rev-vdW-DF2 predicts that SiBr(CH₃)₃ on W(110) has a nearest surface W distance from adsorbate Br of 2.77 angstrom, a length of the longest C-Si bond within the adsorbed species of 1.87 angstrom and an adsorbate Si–Br bond length of 2.35 angstrom.